Simulation summary

a mean-field microkinetic model on rev-vdW-DF2 (worse than guessing on published processes) predicts that thermal ALD of CuAl2 on Al-terminated θ-CuAl2(001) from Cu(acac)2, then AlCl3, then H2 (doses: 10 Pa for 2 s then 100 Pa for 10 s then 100 Pa for 10 s, with 5 s purges, acac: acetylacetonate) (remark: this model missed its lab check; the precursor already loosens a ligand as it lands; the model has no sink for the precursor's carbon, so any that stays limits growth; saturation is unsure, as dense layers rebuild the surface; no growth of CuAl2, with solid Al2O3 favoured; that may be false, as this functional puts deposition too far uphill) has a net areal density of Al atoms added per cycle at 100 °C of 0.00 atoms/nm², a net areal density of Cu atoms added per cycle at 100 °C of 0.00 atoms/nm², a net areal density of Al atoms added per cycle at 200 °C of 0.00 atoms/nm² and a net areal density of Cu atoms added per cycle at 200 °C of 0.00 atoms/nm². a mean-field microkinetic model on optB88-vdW//rev-vdW-DF2 (worse than guessing on published processes) gives CoAl thermal ALD (Co(acac)2 → AlH(CH3)2) on Al/Co-terminated CoAl(110) (doses: 10 Pa for 2 s then 100 Pa for 10 s, with 5 s purges, acac: acetylacetonate) (remark: this model missed its lab check; the model has no sink for the precursor's carbon, so any that stays limits growth; no growth of CoAl, with solid C favoured; that may be false, as this functional puts deposition too far uphill; the co-reactant alone keeps depositing its own metal; not yet steady) a net areal density of Al atoms added per cycle at 200 °C of 0.40 atoms/nm² and a net areal density of Co atoms added per cycle at 200 °C of 0.00 atoms/nm². a mean-field microkinetic model on rev-vdW-DF2 (worse than guessing on published processes) predicts that Ti(CH3CH(CH3)O)4/Al(CH3)2Cl/H2 thermal ALD of Al3Ti on Al-terminated Al3Ti(110) (doses: 10 Pa for 2 s then 100 Pa for 10 s then 100 Pa for 10 s, with 5 s purges) (remark: this model missed its lab check; the model has no sink for the precursor's carbon, so any that stays limits growth; saturation is unsure, as dense layers rebuild the surface; the cycles deposit an excess of the co-reactant's metal, with solid Al2O3 favoured) has a net areal density of Al atoms added per cycle at 400 °C of 17 atoms/nm² and a net areal density of Ti atoms added per cycle at 400 °C of 0.00 atoms/nm². a mean-field microkinetic model on optB88-vdW//rev-vdW-DF2 (worse than guessing on published processes) gives thermal atomic layer deposition of Al3Ta from TaI5, followed by AlI3 and then H2, on the Al-terminated Al3Ta(110) surface (doses: 10 Pa for 2 s then 100 Pa for 10 s then 100 Pa for 10 s, with 5 s purges) (remark: this model missed its lab check; growth from the precursor alone may be false; no growth of Al3Ta; that may be false, as this functional puts deposition too far uphill) a net areal density of Al atoms added per cycle at 100 °C of 0.00 atoms/nm², a net areal density of Ta atoms added per cycle at 100 °C of 0.00 atoms/nm², a net areal density of Al atoms added per cycle at 300 °C of 0.00 atoms/nm², a net areal density of Ta atoms added per cycle at 300 °C of 0.00 atoms/nm², a net areal density of Al atoms added per cycle at 400 °C of 0.00 atoms/nm² and a net areal density of Ta atoms added per cycle at 400 °C of 0.00 atoms/nm². a mean-field microkinetic model on r²SCAN+rVV10//rev-vdW-DF2 (worse than guessing on published processes) gives thermal ALD, film: RhAl, starting surface: RhAl(110), mixed Al/Rh termination, pulse sequence: RhF6, Al(C2H5)3 (doses: 10 Pa for 2 s then 100 Pa for 10 s, with 5 s purges) (remark: this model missed its lab check; saturation is unsure, as dense layers rebuild the surface; no growth of RhAl, with solid C favoured; that may be false, as this functional puts deposition too far uphill) a net areal density of Al atoms added per cycle at 200 °C of 0.00 atoms/nm² and a net areal density of Rh atoms added per cycle at 200 °C of 0.00 atoms/nm². a mean-field microkinetic model on optB88-vdW//rev-vdW-DF2 (worse than guessing on published processes) predicts that thermal ALD of TiAl on Al-terminated γ-TiAl(110) from Ti(N(CH3)2)3Cp, then AlH3(N(CH3)3) (doses: 10 Pa for 2 s then 100 Pa for 10 s, with 5 s purges) (remark: this model missed its lab check; the model has no sink for the precursor's carbon, so any that stays limits growth; some by-products' volatility is assumed; saturation is unsure, as dense layers rebuild the surface; no growth of TiAl, with solid TiC favoured; that may be false, as this functional puts deposition too far uphill; the co-reactant alone keeps depositing its own metal; not yet steady) has a net areal density of Al atoms added per cycle at 200 °C of 0.26 atoms/nm² and a net areal density of Ti atoms added per cycle at 200 °C of 0.088 atoms/nm². a mean-field microkinetic model on RPBE//rev-vdW-DF2 (worse than guessing on published processes) predicts that thermal ALD of RuAl on Al-terminated RuAl(100) from Ru(tmm)(CO)3, then Al(CH3)2Cl, then H2 (doses: 10 Pa for 2 s then 100 Pa for 10 s then 100 Pa for 10 s, with 5 s purges, tmm: trimethylenemethane) (remark: this model missed its lab check; growth from the precursor alone may be false; the model has no sink for the precursor's carbon, so any that stays limits growth; no growth of RuAl, with solid C favoured; that may be false, as this functional puts deposition too far uphill; not yet steady) has a net areal density of Al atoms added per cycle at 200 °C of 0.013 atoms/nm² and a net areal density of Ru atoms added per cycle at 200 °C of 0.00 atoms/nm². a mean-field microkinetic model on rev-vdW-DF2 (worse than guessing on published processes) predicts that thermal IrAl ALD (starting surface: Al/Ir-terminated IrAl(110), precursor order: IrCl(CO)3, AlH3(N(CH3)3)) (doses: 10 Pa for 2 s then 100 Pa for 10 s, with 5 s purges) (remark: this model missed its lab check; growth from the precursor alone may be false; the model has no sink for the precursor's carbon, so any that stays limits growth; saturation is unsure, as dense layers rebuild the surface; unlimited, CVD-like growth from an endless supply of gas, off the film's composition, with solid C favoured; the amount may depend on the film's assumed reach; the co-reactant alone keeps depositing its own metal) has a net areal density of Al atoms added per cycle at 300 °C of 160000 atoms/nm², a net areal density of Ir atoms added per cycle at 300 °C of 110 atoms/nm², a net areal density of Al atoms added per cycle at 400 °C of 4.5e+06 atoms/nm² and a net areal density of Ir atoms added per cycle at 400 °C of 180 atoms/nm².